DFT results

| compound | symmetry | case | method | remark | m_e* [m0] |
|---|---|---|---|---|---|
| As2Te3 | - | sheet | PBE | - | 0.11 |
| TiZrSnBaO6 | F-43m | - | LDA | doubtful | 0.62 |
| Ag3SCl | R3 | - | PBEsol | - | 0.24 |
| In2Ga3N5 | C2 | - | PBE+D3 | - | 0.07 |
| SnPb5S4Se2 | C2/m | - | PBE | doubtful: the gap is so narrow that the bands may be inverted | 0.13 |
| SnHfSrBaO6 | P4/n | - | PBE | - | 0.37 |
| AuLi5Cl6 | R3 | +2.4% uniaxial strain along [0001] | PBE | - | 0.60 |
| MoWS2Se2 | P-6m2 | - | PBE | - | 0.50 |
| CuC5N3H4S | P21 | ε_biax = -1% in the (001) plane | PBE+D3(BJ) | doubtful | 7.29 |
| Nb2TaPO10 | Pm | - | optB86b-vdW | doubtful | 1.36 |
| SnPbCs2Br6 | Fm-3m | uniaxially strained by +1.6% along [001], zero transverse strain | PBEsol | - | 0.15 |
| YIn2Sc2N5 | R3m | - | rSCAN | - | 0.41 |
| ordered Sn1.5Ge0.5SiN4 | Pm | -2% [001] uniaxial strain | PBE | - | 0.24 |
| Al3AsSb2 | Imm2 | - | PBE+D3(BJ) | - | 0.36 |
| ScCu2AlO4 | P312 | - | PBEsol | doubtful | 0.67 |
| Ca2BaPAs | P4mm | - | r²SCAN | - | 0.35 |
| Bi2MnSe2Te2 | - | nanosheet | PBE | - | 0.11 |
| ordered Ba0.5Sr0.5TiO3 | P4/mmm | [110]–[001] shear strain: +6.75% | PBEsol | - | 0.55 |
| TaPO5 | C2/c | - | WC | - | 0.81 |
| W4S7Se | P3m1 | - | GFN1-xTB (tight binding) | doubtful: it relaxed to a cell whose proportions differ from the given one's by over 8% | 0.60 |
| ZrSiC2 | Cm | - | PBE | doubtful | 1.77 |
| SnTiBa2O6 | P4/mmm | ε_biax = -1% in the (110) plane | SCAN | - | 0.39 |
| Sn2ScCuO6 | R3 | - | LDA+U | - | 0.28 |
| LiCr2InF8 | I422 | -2.4% biaxial strain in the (001) plane | PBE | - | 0.73 |